{"compound": "Nb₇Au", "space_group": "P4/mmm, No. 123", "method": "HSE06", "near-Fermi-level density of states (DOS, window half-width ≈ 0.4 eV) [states/eV per atom]": 0.692}
{"compound": "Mo₃Zn", "space_group": "Pm-3n, No. 223", "system": "W-on-Mo substitution, 1 out of 24", "method": "PBEsol", "near-Fermi-level density of states (DOS, window half-width ≈ 0.4 eV) [states/eV per atom]": 0.699}